Calculated properties

compound  space group  case  method  remark  result  lab value
MoVS4  P-6m2  Sb substituting for V, 1 in 4  r2SCAN+D3(BJ)  -  substitutional energy 4.5 eV  -
InGaAl2N4  Cm, no. 8  -  SevenNet-0 (machine-learned potential)  -  V/N 12 A^3/atom  -
cuprite (Cu2O)  -  -  vdW-DF-C09  -  calculated VBM–CBM gap 0.5 eV  band gap = 2.0 eV (0 K)
ZrSiC2  R3m, no. 160  (11-20) surface plane, film 9.9 angstroms in thickness  DFT-PBEsol  -  VBM depth below vacuum 3.6 eV  -
wurtzite ZnO  P63mc  (10-10) surface, 8.5 Å film  DFT-PBE  -  specific surface energy 0.8 J/m²  -
SnGeO4  P-421m  (100) surface, 6.9 Å film  PBE+D3(BJ)  -  VBM depth below vacuum 7.8 eV  -
Pt8GeSi3  P2/m, no. 10  neutral Pt-site vacancy (next to 1 Ge, 6 Pt and 3 Si), 24 atoms per supercell  DFT-PBEsol  -  mean outward NN displacement Δr around the defect -0.052 Å; max. displacement of host atoms 0.240 Å  -
GeC3  P-4m2  neutral Li interstitial, 32-atom cell, C-rich  optB88-vdW  doubtful: it includes the strain energy of another functional's geometry  defect formation enthalpy ΔHf 4.0 eV  -
wurtzite LiF  P63mc  S substituting for F, 1 in 18  PBEsol+D3(BJ)  -  total spin magnetic moment of the cell 1 Bohr magnetons; maximum local spin moment 0.435 Bohr magnetons  -
InGaSb2  Cm, no. 8  -  DFT-PBEsol  without LO-TO splitting  highest-frequency Γ mode without LO–TO splitting 146 1/cm  -
PtAu2Cu9  P-3m1, no. 164  (0001) surface plane, film 6.4 angstroms in thickness  DFT-PBEsol  doubtful  near-Fermi-level density of states (DOS, window half-width ≈ 0.2 eV) 0.467 states/eV per atom  -
Bi3SbO4Br4  -  2D slab  DFT (r2SCAN)  -  average nearest-neighbor distance 2.553 Å; separation of the outermost nuclei along the surface normal 5.729 Å; unit cell dimension a 5.493 Å; average distance d_avg from Bi to the 4 nearest atoms 2.343 Å; average distance d_avg from Sb to the 4 nearest atoms 2.198 Å  -
β-Sn  I41/amd  (110) surface, 8.4 Å film  DFT-PBEsol  doubtful  near-Fermi-level density of states (DOS, window half-width ≈ 0.2 eV) 0.630 states/eV per atom  -
Pb2SnSe3  Immm, no. 71  (100) surface plane, film 4.3 angstroms in thickness  DFT-PBEsol  -  VBM depth below vacuum 4.8 eV  -
FeSi-type RuSi  P213  (001) surface, 4.7 Å film  DFT-PBE  -  work function φ 4.5 eV  -
MgZnAl4O8  F-43m  -  DFT-PBE  -  V/N 10 A^3/atom  -